Simulation summary

monoclinic Ba₃Ge₄P₆ (space group P2₁/m) by r²SCAN+rVV10 -> me*[100] 0.16 m₀, effective electron mass along c* 1.2 m₀, electron effective mass along [010] 1.9 m₀
BaSrMgSbAs (space group Cmc21) by r²SCAN+rVV10 -> me*[100] 0.22 m₀, electron m* (∥ c) 0.74 m₀, electron effective mass along [010] 0.93 m₀
orthorhombic MgFeAl₆Si₂O₁₈B₂ (space group Pmc2₁) by r²SCAN+U -> electron m* (∥ c) 0.93 m₀, me*[100] 1.1 m₀, electron effective mass along [010] 1.1 m₀
monoclinic NbCaF₆ (space group C2/m) by r2SCAN meta-GGA -> effective electron mass at 8° to the ab-plane normal 6.0 m₀, electron effective mass along [010] 6.1 m₀, electron effective mass at 8° from the a axis 6.1 m₀
triclinic Sn₄CaSe₆ (space group P1) by r²SCAN+rVV10 -> effective electron mass at 15° to the ab-plane normal 0.26 m₀, electron effective mass at 15° from the b axis 2.7 m₀, electron effective mass at 6° from the a axis 3.5 m₀
monoclinic (NH₄)₂C₈O₄F₄ (space group C2/m) by r²SCAN+rVV10 -> electron m* (∥ c) 2.1 m₀, electron effective mass along [010] 6.3 m₀, effective electron mass along a* 33 m₀
monoclinic C₂H₁₄N₂O₆P₂ (space group P2₁/c) by r²SCAN+rVV10 -> me*[100] 0.84 m₀, electron effective mass along [010] 1.1 m₀, effective electron mass along c* 1.6 m₀
triclinic SnFe₂RbBr₈ (space group P1) by r²SCAN+U+rVV10 -> electron effective mass along [010] 7.9 m₀
monoclinic C₈H₁₂N₂O₃ (space group P2₁) by r²SCAN+rVV10 -> electron effective mass m* along a direction tilted 4° from the reciprocal axis a* 3.1 m₀, me* (4° from [001]) 6.2 m₀, electron effective mass along [010] 8.9 m₀
Li2MgPuSe4 (space group P2/m) by r2SCAN meta-GGA -> electron effective mass at 2° from [101̄] 4.9 m₀, electron effective mass along [010] 19 m₀, electron effective mass at 2° from [101] 23 m₀
LiBa2GaO4 (space group P21/m) by r2SCAN meta-GGA -> me* (3° from [001]) 0.50 m₀, electron effective mass m* along a direction tilted 3° from the reciprocal axis a* 0.84 m₀, electron effective mass along [010] 2.0 m₀
hexagonal MnYbO₃ (space group P6₃cm) by r²SCAN+U -> electron m* (∥ c) 12 m₀
RbK3As2O5 (space group Cm) by r2SCAN meta-GGA -> electron effective mass at 9° from [101] 0.84 m₀, electron effective mass along [010] 2.1 m₀, electron effective mass at 23° from [101̄] 4.9 m₀
monoclinic MoNa₅O₅ (space group C2/m) by r²SCAN+U -> me* (7° from [001]) 15 m₀, electron effective mass along [010] 27 m₀, electron effective mass m* along a direction tilted 7° from the reciprocal axis a* 35 m₀
hexagonal GaCa₃As₃ (space group P6₃/m) by r²SCAN+rVV10 -> electron eff. mass (ab plane) 5.1 m₀, electron m* (∥ c) 0.92 m₀
rhombohedral PuYLi₂O₆ (space group R3̄) by r2SCAN meta-GGA -> electron eff. mass (ab plane) 11 m₀, electron m* (∥ c) 25 m₀
rhombohedral AlScMgO₄ (space group R3m) by r2SCAN meta-GGA -> electron eff. mass (ab plane) 1.8 m₀
BaMnIrO6 (space group P312) by r²SCAN+U -> electron eff. mass (ab plane) 4.4 m₀
trigonal PbGe₂O₆ (space group P3̄1m) by r2SCAN meta-GGA -> electron eff. mass (ab plane) 0.17 m₀, electron m* (∥ c) 0.13 m₀
trigonal ordered Cd₀.₂₅Zn₀.₇₅O (space group P3m1) by r2SCAN meta-GGA -> electron eff. mass (ab plane) 0.17 m₀, electron m* (∥ c) 0.16 m₀
monoclinic OsCa₂K₃O₆ (space group C2/m) by r2SCAN meta-GGA -> me*[100] 3.5 m₀, electron effective mass along [010] 42 m₀
tetragonal NbAgCs₂O₄ (space group I4̄) by r2SCAN meta-GGA -> electron eff. mass (ab plane) 0.65 m₀, electron m* (∥ c) 0.67 m₀
orthorhombic NbSm₃O₄S₃ (space group Pna2₁) by r2SCAN meta-GGA -> electron effective mass along [010] 11 m₀, electron m* (∥ c) 13 m₀, me*[100] 15 m₀
Ag9Si2O8(NO3) (space group P1) by r2SCAN meta-GGA -> electron effective mass at 16° from [11̄0] 0.41 m₀, electron effective mass at 20° from [101] 0.56 m₀, electron effective mass at 14° from [110] 0.93 m₀
monoclinic RhTlF₅ (space group C2/c) by r2SCAN meta-GGA -> me* along [101] 20 m₀, electron effective mass along [010] 35 m₀
CaZn2Si2O7·H2O (space group Aea2) by r2SCAN meta-GGA -> electron m* (∥ c) 0.45 m₀, me*[100] 0.46 m₀, electron effective mass along [010] 0.46 m₀
LiTl2VCl6 (space group C2/m) by r²SCAN+U+rVV10 -> electron effective mass along [010] 3.8 m₀, electron effective mass at 4° from [101] 49 m₀
tetragonal AlInBeS₄ (space group I4̄) by r2SCAN meta-GGA -> electron eff. mass (ab plane) 0.27 m₀, electron m* (∥ c) 0.47 m₀
rhombohedral PuHI₂ (space group R3m) by r²SCAN+rVV10 -> electron eff. mass (ab plane) 6.7 m₀
monoclinic MoGd₂LiO₆ (space group C2/m) by r²SCAN+U -> electron effective mass at 2° from the a axis 3.6 m₀, electron effective mass along [010] 7.8 m₀, effective electron mass at 2° to the ab-plane normal 21 m₀
orthorhombic CsBaB₃H₁₂ (space group P2₁2₁2) by r2SCAN meta-GGA -> electron m* (∥ c) 0.81 m₀, electron effective mass along [010] 2.0 m₀, me*[100] 2.3 m₀
monoclinic PaRb₂CsS₄ (space group C2/m) by r²SCAN+rVV10 -> electron effective mass along [010] 2.6 m₀